DFT results

Q: What does r2SCAN+rVV10 give for GeH4 adsorbed on fluorinated monoclinic HfO2(001), with 7.6 bridging F per nm² (coverage 0.95 per nm², intact) (remark: one of several forms of this termination; the surface is metastable, as it has a lower form)?
A: The closest bonding distance of adsorbate H to surface Hf is 2.29 Å and the largest-magnitude change in Ge-H bond length on adsorption (signed) is 0.020 Å.